Computed values

We ran ωB97M-V//r²SCAN+rVV10 with a CCSD(T) cluster correction on the reaction O-H* + SiMe3Cl + NH3 → O-SiMe3* + NH3·HCl (first ligand exchange) on α-cristobalite SiO2(101) terminated by 4.9 non-geminal single silanol groups per nm² (1.63 nm² supercell) (remark: not checked against measurements) and found that its co-adsorption energy of both molecules before reaction (negative if bound) is -1.19 eV and its reaction energy (from the separated reactants to the adsorbed products, before desorption) is -1.59 eV.
When an O atom (bonded to 3 In; 3.48 Å from the defect) at interstitial H (charge +1; as a hydroxyl; nearest metals Zn at 2.5 Å, Ga at 2.5 Å, In at 2.6 Å, In at 2.8 Å and In at 2.9 Å) in a-In–Ga–Zn–O with cation ratio In:Ga:Zn = 3:1:2 is calculated with DFT-r2SCAN (remark: not checked against measurements; a learned potential made the glass; without the cell's charged background, about 0.2 eV higher per unit of positive charge; with the core hole its sign may differ), the initial-state O 1s binding-energy shift (relative to its element's mean in the defect-free film) is -0.35 eV and the initial-state O 1s binding-energy shift (relative to the same atom without the defect) is 0.13 eV.
We ran rev-vdW-DF2 on CH3CHCH2 on Al/Ni-terminated NiAl(110) and found that its shortest bond from adsorbate C to surface Ni is 2.11 Å, its longest C-H bond length within the adsorbate is 1.10 Å and its longest C-C bond length within the adsorbate is 1.51 Å.
When the reaction Al(CH3CH(CH2)CH3)2(Me-amd)* → Al(CH3CH(CH2)CH3)(Me-amd)* + CH3CH(CH2)CH3* on Al-terminated RuAl(100) (Me-amd: N,N'-dimethylacetamidinate) is calculated with optB88-vdW//rev-vdW-DF2 (remark: the same calculation in rev-vdW-DF2 missed its lab check), the activation barrier from the adsorbed reactant is 0.61 eV and the energy of the transition state relative to the gas-phase reactant is -1.37 eV.
We ran DFT-r2SCAN on a Ga atom (neighbours O at 1.88, 1.94, 1.95 and 2.31 Å; nearest metal In at 2.93 Å; 1.95 Å from the defect) with the most spin in its sphere at an O vacancy holding one H (charge 0; as H on metal; the missing O was bonded to 1 In and 2 Ga; nearest metals Ga at 1.9 Å, In at 2.1 Å, Ga at 2.1 Å, Ga at 3.1 Å and Ga at 3.6 Å) in amorphous indium-gallium oxide (1:5 In:Ga) (remark: not checked against measurements; a learned potential made the glass; this method's Ga and In couplings were 30 to 70% too small in two measured radicals; the isotropic part lacks core polarization; this form is never the stable one in HSE06) and found that its isotropic ⁶⁹Ga hyperfine coupling is 2288 MHz, its principal ⁶⁹Ga hyperfine value (smallest in size) is 2231 MHz, its principal ⁶⁹Ga hyperfine value (middle in size) is 2233 MHz and its principal ⁶⁹Ga hyperfine value (largest in size) is 2401 MHz.
When the reaction of adsorbed CH with adsorbed O to form adsorbed OH and adsorbed C on Ru(10-11) is calculated with optB88-vdW//rev-vdW-DF2 (remark: not checked against measurements), the reaction energy (each species adsorbed separately) is 0.52 eV.
When the reaction O(surface) + H2S(g) → S(surface) + H2O(g) on rearranged form of bare monoclinic HfO2(001), after replacing 11.4 O per nm² by S (1.05 nm² cell) is calculated with RPBE//r²SCAN+rVV10 (remark: not checked against measurements; a rebuilt layer, which a real surface needn't reach), the mean reaction energy (from zero up to this coverage) is 0.50 eV and the mean reaction energy (from 8.5 per nm² up to this coverage) is 0.83 eV.
When a Ga atom (neighbours O at 1.82, 1.84 and 1.86 Å; nearest metal Ga at 2.77 Å; 1.89 Å from the defect) at an O vacancy (charge +1; the missing O was bonded to 2 Ga and 1 Zn; nearest metals Ga at 1.9 Å, Ga at 1.9 Å, Zn at 2.6 Å, Ga at 3.1 Å and Ga at 3.3 Å) in amorphous gallium-zinc oxide (5:1 Ga:Zn) is calculated with LAK on r²SCAN geometries (remark: not checked against measurements; a learned potential made the glass; the isotropic part lacks core polarization; this form is never the stable one in HSE06), the isotropic ⁶⁹Ga hyperfine coupling is 754 MHz, the principal ⁶⁹Ga hyperfine value (smallest in size) is 693 MHz, the principal ⁶⁹Ga hyperfine value (middle in size) is 697 MHz and the principal ⁶⁹Ga hyperfine value (largest in size) is 873 MHz.
We ran r²SCAN+rVV10 on the reaction O-[C6H15Si]* + MoO2Cl2 → O-MoOCl2(O[C6H15Si])* at a full inhibitor layer of butyl(dimethylamino)dimethylsilane (bound by SiMe2(nBu)(NMe2) + H* → SiC6H15* + C2H7N; 2.7 per nm²), less one molecule per cell, on amorphous Al2O3 with 7.2 OH per nm² (1.11 nm² cell) (remark: an unconfirmed saddle; one patch of a glass that a learned potential made; the reference layer relaxed to a lower form; the slab has a lower form) and found that its Bader charge of the reacting Si atom at the transition state is 2.97 e and its Bader charge of the reacting Mo atom at the transition state is 2.56 e.
When the second transition state in the aqueous cleavage of the Ti-N bond of Ti(OH)3-NHTi(OH)3 (a cluster model of the oxidised surface of a nitride of Ti) by HBr (3 further explicit waters, etchant at 1 mol/L, its parts already together, a path on which the metal first binds the new group; at this point: Ti-N breaks) is calculated with B3LYP-D4/C-PCM, the Ti-N distance (bond to the leaving group) is 3.156 Å and the magnitude of the imaginary frequency is 70 cm-1.
When the reaction O(surface) + 2 HCl(g) → 2 Cl(surface) + H2O(g) on (111) surface of cubic bixbyite In2O3, initially clean, after substitution of 2 Cl for each of 6.8 O atoms per nm² (1.78 nm² supercell) is calculated with (RPA+rSE)@PBEsol//r²SCAN+rVV10 (remark: not checked against measurements; a rebuilt layer, which a real surface needn't reach), the mean reaction energy (from zero up to this coverage) is -1.34 eV.
We ran PBE0-D3(BJ) on the gas-phase reaction Sn(OEt)4 → Sn(OEt)3 + OEt and found that its Sn-O distance to the leaving ligand in the reactant is 1.949 Å, its total Wiberg-Mayer bond order to the leaving ligand is 0.73, its relaxed force constant of the bond that breaks is 326 N/m, its Bader charge on the leaving ligand in the reactant is -0.61 e and its electronic dissociation energy to unrelaxed fragments is 325 kJ/mol.